Simulation summary

crystal  case  theory  remark  I$_{IR}$ per cell (E ⊥ surface) [km/mol]
hydroxylated α-cristobalite SiO$_{2}$(101) (single silanols, 4.9 OH/nm²)  band of the bend of OH bonded to Si (the higher in wavenumber of 2 such; one mode per cell) at the reacting site before the step Ta-O-H* + HfCl4 → Ta-O-HfCl3* + HCl (earlier: TaCl5 binds at O-H and loses Cl as HCl, then H2O replaces the grafted group's Cl with OH, releasing HCl (four times)), cell covering 1.6 square nanometres  r2SCAN+rVV10  not checked against measurements  40